DFT results

## MoBr* + * → Mo* + Br* on Si-terminated Mo5Si3(110), with * a surface site
rev-vdW-DF2 results
remark: this method puts whole depositions too far uphill
energy of reaction with all species adsorbed separately: 0.52 eV

## the reaction Cu(acac)2* + H* → Cu(acac)* + Hacac* on Al-terminated θ-CuAl2(001), Hacac: acetylacetone (enol), acac: acetylacetonate
harmonic transition-state theory on RPBE//rev-vdW-DF2 results
remark: the surface itself rearranges; the barrier may be far too high, as the path may not begin at the reactant's lowest pose
log10 of the reverse reaction rate per site in s⁻¹ at unit coverages and 300 °C: -6.8

## ZrF4 in its bulk form (C2/c), etch reaction ZrF4(s) + 2 CH3OH(g) → ZrF2(OCH3)2(g) + 2 HF(g)
rev-vdW-DF2//r²SCAN+rVV10 results
remark: only r2SCAN+rVV10 has a lab check's verdict
overall energy of reaction per atom etched: 2.66 eV

## (111)-oriented CoSi2 with a bare surface ending in the atomic planes Si, Co, Si, C atom (bonded to 3 H and Si; one of 2 alike) of intact adsorbed SiMe2(NMe2)2, surface concentration Γ = 0.91 nm⁻²
PBEsol ΔSCF on r²SCAN+rVV10 geometries results
remark: not checked against measurements; the hole is probably overscreened in this small cell
C 1s core-level shift relative to C bonded to 3 H and Si in gas-phase SiMe2(NMe2)2 after adding the work function of the adsorbate-free surface: 0.52 eV

## gas-phase dissociation MgH(OMe) → Mg(OMe) + H
PBE0-D3(BJ)//ωB97X-D3(BJ) results
remark: not checked against measurements
BDE at 0 K: 2.78 eV

## LiNbO3-type lithium metatantalate, substitutional P on the O site (P(O))
r²SCAN with HSE06 band edges results
remark: such peaks were too low in GaN; this method missed its lab check on levels
luminescence peak if a centre of charge -1 captures a hole radiatively: 2.77 eV

## the reaction TiHF3* → TiF3* + H* on Al-terminated γ-TiAl(110)
harmonic transition-state theory on RPBE//rev-vdW-DF2 results
remark: may include the slab's own magnetism; the saddle is mainly another motion than the bond's breaking
log10 of the reverse reaction rate per site in s⁻¹ at unit coverages and 300 °C: 9.5

## gaseous Mo(MeCp)2, name: bis(methylcyclopentadienyl)molybdenum
B2GP-PLYP-D3(BJ)//ωB97X-D3(BJ) results
VIE: 5.86 eV

## amorphous InGaZnO4 of low density (5.24 g/cm³), In atom (bonded to 6 O; to 5 O without the defect; 2.72 Å from the defect) at interstitial H (charge +1; as a hydroxyl; nearest metals Zn at 2.4 Å, Zn at 2.5 Å, In at 2.7 Å, Ga at 3.5 Å and In at 3.6 Å)
LAK on r²SCAN geometries results
remark: such values missed their lab check, which had only other elements; a learned potential made the glass
¹¹⁵In nuclear quadrupole coupling constant (C_Q): -237 MHz

## hydrogen-terminated Si(001)-2×1 surface, neutral Pb atom on Si's site, 2.36 nm² supercell
r²SCAN+rVV10 results
change in the cell's outward dipole (with Pb in the top atomic layer, from the slab with Pb in the ninth atomic layer): 0.00 e Å
change in the cell's outward dipole (with Pb in the second atomic layer, from the slab with Pb in the ninth atomic layer): 0.02 e Å
change in the cell's outward dipole (with Pb in the third atomic layer (between the dimer rows), from the slab with Pb in the ninth atomic layer): 0.02 e Å
change in the cell's outward dipole (with Pb in the third atomic layer (under a dimer row), from the slab with Pb in the ninth atomic layer): -0.02 e Å
change in the cell's outward dipole (with Pb in the fourth atomic layer (between the dimer rows), from the slab with Pb in the ninth atomic layer): 0.01 e Å
change in the cell's outward dipole (with Pb in the fourth atomic layer (under a dimer row), from the slab with Pb in the ninth atomic layer): -0.01 e Å

## gas-phase reaction Rh(C2H4)2Cp → Rh(C2H4)2 + Cp
ωB97M-V//PBE0-D3(BJ) results
remark: not checked against measurements; unsure, as CCSD(T) disagrees
enthalpy change for the reaction at 298 K: 328.4 kJ/mol

## ISF on (111) in a chemically disordered fcc Au0.75Pd0.25 alloy, without solute segregation
RPBE on r²SCAN geometries results
remark: the same calculation in r2SCAN missed its lab check
stacking fault energy: 62.3 mJ/m²

## an O vacancy near the interface of amorphous HfO2 on amorphous Al2O3, 3.1 Å into the amorphous Al2O3 from interface 2, at a site bonded to 3 Al
DFT-HSE06 results
remark: one site in one model
integrated spin density in charge state 0: 0.00 μ_B
shortest Al–Al internuclear distance across the vacancy with defect charge q = 0: 2.58 Å

## amorphous In-Ga-Zn-O (In:Ga:Zn = 3:1:2), O atom (bonded to 3 In and 1 Zn at 1.95 to 2.23 Å), pristine, quenched model 5
DFT-r2SCAN results
remark: such values missed their lab check; a learned potential made the glass
¹⁷O C_Q: -0.73 MHz
asymmetry parameter η of the electric field gradient tensor: 0.70

## bare Ru(0001), band of the antisymmetric C-H stretch of CH3 bonded to three Ru (one mode per cell) at the reacting site before the step Me* + H* → CH4 (earlier: CH4 dissociates at a bond to H), 1.0 nm² cell
rev-vdW-DF2 results
remark: such values missed their lab check in r2SCAN+rVV10
harm. freq.: 2707 1/cm

## C2* → 2 C* on the Si-terminated TaSi2(10-12) surface
optB88-vdW//rev-vdW-DF2 results
remark: not checked against measurements; the surface itself rearranges
energy of reaction with all species adsorbed separately: 0.36 eV

## a-Si3N4 slab terminated by NH2 (4.3 nm⁻²) and NH (4.3 nm⁻²), reaction N-H* + HfCl4 → N-HfCl3* + HCl at a full inhibitor layer of 2,2,6,6-tetramethyl-3,5-heptanedione (enol) (bound by Hthd + NH2* → C11H19O2* + NH3; 1.7 per nm²), less one molecule per cell,, 1.16 nm² supercell
r²SCAN+rVV10 results
remark: one patch of a glass that a learned potential made; the reference layer relaxed to a lower form; the slab has a lower form
reacting Hf-N distance at the transition state: 2.06 Å
reacting N-H distance at the transition state (shorter of two): 2.21 Å
longer active N-H distance in the transition state: 3.92 Å
reacting Hf-Cl distance at the transition state: 3.88 Å
reacting H-Cl distance at the transition state: 1.30 Å

## PSG with a 1:8 P:Si atomic ratio (modeled as Si32P4O74), one Kr atom, lowest-energy interstitial site of one cell, centre 3.26 Å from the nearest pristine host atom, shortest contact with the host Kr···O 3.29 Å
r²SCAN on r²SCAN+rVV10 geometries results
remark: not checked against measurements; the glass is a bond-switching model
incorporation energy E_inc (free-gas reference, negative means bound): -0.05 eV

## Σ99 (771)[1-10] symmetric tilt grain boundary in fcc Rh
PBEsol + Landauer transport results
remark: the same calculation in r2SCAN missed its lab check; a lower structure may exist
resistance-area product: 0.383 fΩ m²
⟨R⟩, average electron reflection probability: 46.8 %
Landauer G/A: 1.222 ×10¹⁵ S/m²

## gaseous Sn(OtBu), name: (tert-butoxo)tin
ωB97M-V//ωB97X-D3(BJ) results
energy of the optimised cation relative to the vertically ionised molecule: -0.25 eV
energy change of the anion on relaxation from the neutral geometry: -0.14 eV

## SiO2 glass of ordinary density modelled by the bond-switching method, one N2 molecule, lowest-energy interstitial site of one cell, centre 3.06 Å from the nearest pristine host atom, shortest contact with the host N···O 2.94 Å
PBE0-D3(BJ) on r²SCAN+rVV10 geometries results
remark: not checked against measurements; the glass is a bond-switching model
incorporation energy E_inc (free-gas reference, negative means bound): -0.24 eV

## amorphous In-Ga-Zn-O (In:Ga:Zn = 2:2:1), O atom (bonded to 4 In; to 2 In and 1 Zn without the defect; 3.47 Å from the defect) at interstitial H (charge -1; as a hydroxyl; nearest metals In at 2.5 Å, Zn at 2.5 Å, In at 2.9 Å, Zn at 3.0 Å and In at 3.2 Å)
DFT-r2SCAN results
remark: not checked against measurements; a learned potential made the glass; metals trap two of the electrons, and in HSE06 such forms are almost never as stable as charge +1; includes a lasting rearrangement of the glass; without the cell's charged background, about 0.2 eV higher per unit of positive charge; with the core hole its sign may differ
initial-state O 1s core-level binding energy shift relative to the O average in the defect-free film: 0.12 eV
initial-state oxygen 1s core-electron binding energy minus that of the same atom without the defect: 0.19 eV

## polar orthorhombic (Pca21) HfO2 with Y on 12.5% of the cation sites and F on 6.25% of the anion sites, unstressed, disorder represented by a single Hf28Y4O60F4 quasirandom cell
r²SCAN+rVV10 results
remark: not checked against measurements
⟨ε∞⟩: 4.52

## the aqueous cleavage of the Si-O bond of Si(OH)3-OH by HF with acetic acid, 3 further explicit waters, etchant at 1 mol/L, its parts already together, associative path
ωB97M-V/SMD//B3LYP-D4 results
remark: this method missed its lab check
reactant complex (RC) electronic energy relative to infinitely separated reactants: -47.5 kJ/mol
electronic energy of the Si–F bond-forming first transition state with respect to the separated reactants: -16.9 kJ/mol
ΔE_elec of the first intermediate (adduct) vs. separated reactants: -39.5 kJ/mol
electronic energy of the second saddle point (H transfer) relative to the separated-reactant asymptote: -39.3 kJ/mol
ΔE_elec of INT2 (adduct) vs. separated reactants: -58.9 kJ/mol
electronic energy of INT3 (adduct) relative to the separated reactants: -58.7 kJ/mol